Computed values

With ωB97M-V//ωB97X-D3(BJ), we obtain for gaseous VI (name: vanadium monoiodide) (remark: a ground state's spin is unsure) an energy change on structural relaxation of the anion after vertical electron attachment of -0.09 eV. Calculations on gaseous ReO2 (name: rhenium dioxide) with ωB97M-V//ωB97X-D3(BJ) yield an energy change on structural relaxation of the anion after vertical electron attachment of -0.02 eV.